Computed values

HgKNaTe2 (space group P2/m, No. 10) by HSE06 -> calculated lowest direct bandgap 1.26 eV
Nb3Ti2 (space group I4/mmm, No. 139) by PBE -> magnetic moment 0.00 μB/atom
AuHfIr (space group F-43m, No. 216) by PBE -> magnetic moment 0.00 μB/atom
MgRb2S4Si (space group C2, No. 5), wavelength: 1064 by crystal optics for second-harmonic generation (r²SCAN+rVV10's bands, shifted to HSE06's gap) -> walk-off angle along the optimal phase-matching direction at 1064 nm 2.7 degrees, birefringence (λ = 1064 nm) 0.101, shortest phase-matching SHG output wavelength 357 nm
YCd4O(BO3)3 (space group Cm) by r2SCAN -> crystal density 5.67 g/cm3, signed distance to the hull of all other phases (positive above) 5 meV atom⁻¹, atomization energy per atom 5.32 eV per atom
NaGdRu4P4 (space group P4/mmm) by r2SCAN -> shear modulus G 84 GPa, E 202 GPa
B3Co2Ni (space group P2_1/m, No. 11) by r2SCAN -> magnetic moment 0.00 μB/atom
Cs2HfS3 (space group Cmcm, No. 63) by r2SCAN -> crystal density 4.44 g/cm3, signed distance to the hull of all other phases (positive above) -79 meV atom⁻¹, atomization energy per atom 4.54 eV per atom